Within r2SCAN+rVV10, the reaction AlH3(NMe3) → AlH3* + NMe3* (AlH3(NMe3) = trihydrido(trimethylamine)aluminium) on clean (100)-oriented TiN surface (A = 1.16 nm² per cell) (remark: its electronic state is in doubt; the saddle may be that of another motion) is found to have a Bader charge on the reacting Al atom in the transition state of 2.34 e and a Bader charge on the reacting N atom in the transition state of -1.04 e.